At the HSE06 level, the Sn_Pd defect in Pd6S (P-31c, no. 163) (1 of 36 replaced) (remark: doubtful: it includes the strain energy of another functional's geometry) shows a ΔE_sub of -0.97 eV.
At the HISS level, a (11-20) film of LaIrAs2 (about 10 Å thick (on the ordered crystal's own axes)) shows a calculated band gap of 0.00 eV.
At the mBEEF level, Y2SSe2 (C2/m, no. 12) shows a cell volume per atom of 28.3 Å^3/atom.
At the HSE06 level, the AuCu2Sn4(0001) surface (R-3m, no. 166) (8.9 Å thick film) (remark: doubtful: it includes the strain energy of another functional's geometry) shows a surface formation energy of 0.73 J m-2.
According to HSE06+D3(BJ), the N_O defect (next to 2 Cd and 2 Sn) in MgCd2Sn3O6 (P1, no. 1) (1 of 12 replaced) has a calculated largest gap near EF of 1.559 eV, a calculated energy gap between occupied and unoccupied states of 0.472 eV, a M_tot per cell of 1 μB and a maximum spin magnetic moment on a single atom of 0.414 μB.
At the GGA-PBEsol level, the As_i (q = 0) defect in FeAsO4 (iron(III) arsenate) (C2, no. 5) (24-atom supercell, referenced to the pure elements) (remark: doubtful) shows a formation energy E_f of 1.30 eV.
According to r²SCAN, the Vac_O (q = 0) defect (3-fold site) in K3CaHP2O8 (C2/m, no. 12) (30-atom supercell, referenced to the pure elements) has a formation energy E_f of 5.06 eV.
According to r²SCAN+D3(BJ), the Si_As defect in Sb2AsS2 (C2/m, no. 12) (1 of 6 replaced) has a cell length a of 10.80 Å, a lattice parameter b of 3.966 Å, a unit cell dimension c of 12.45 Å, an average distance from the dopant site to its 3 nearest neighbors of 2.543 Å and a relative change in volume per atom of -0.061 %.
At the r²SCAN level, a (11-20)-oriented surface of VGe2 (vanadium digermanide) (P6222, no. 180) (8.7 Å thick film) (remark: doubtful) shows a D(E) averaged from about 0.2 eV below to about 0.2 eV above EF of 0.408 states/eV per atom.
According to HISS, Mg2Cd3Se3Te2 (R3m, no. 160) has a me* of 0.15 m_0.
According to r²SCAN, Sr2Bi2O2S3 (C2/m, no. 12) has a me* of 0.42 m_0.
According to r²SCAN, Pt3Ir2Al (Cmmm) has a ΔHf of -0.28 eV/atom.
At the r²SCAN level, Li2NbF6 (P-31m, no. 162) shows a cell length a of 4.913 Å, a unit cell dimension c of 4.602 Å, a crystal density of 3.812 g cm⁻³, a mean distance to the closest neighbouring atom of 1.992 Å and a minimum interatomic distance of 1.990 Å. Experimentally, Li2NbF6 (P-31m) has a = 4.963, c = 4.617 Å (Li2ZrF6 type, powder, X-ray diffraction).
At the HSE06 level, a neutral N vacancy (next to 3 Al and 1 In) in InAl4N5 (Imm2) (50-atom cell) shows a mean outward relaxation of the nearest neighbours around the defect of -0.010 Å and a max. displacement of host atoms of 0.228 Å.
At the r²SCAN+rVV10 level, a sheet of MgBi2Te4 (R-3m, no. 166) (1 ML) shows an E_vac − E_VBM of 5.41 eV.
According to HSE06, Zr2Si (dizirconium silicide) (I4/mcm, no. 140) has a D(E) averaged from about 0.4 eV below to about 0.4 eV above EF of 0.391 states/eV per atom.